Simulation summary

## Sn2BiNbO6, sheet
BLYP results
IP: 5.4 eV

## ordered Sn0.5Ge0.5Se0.5Te0.5 (R3m), under uniaxial strain of +2% in the [0001] direction
HSE06@PBE results
calculated band gap Eg: 0.7 eV